Simulation summary

MgGd6Si2S14 [P3] | DFT (r2SCAN) | hole mass (in the ab plane): 2.9 m_e | hole mass (along c): 0.84 m_e
LaSrLiS3 [Pnma] | DFT (r2SCAN) | distance to the next valence band: 0.01 eV
MgRh4Ga3 [R-3m] | DFT (r2SCAN) | nearest neighbours (Rh–Ga): 2.53 Å | nearest neighbours (Mg–Rh): 2.64 Å
Mg5GeBr12 [C2/m] | r2SCAN+rVV10 | nearest neighbours (Mg–Br): 2.67 Å | nearest neighbours (Ge–Br): 2.79 Å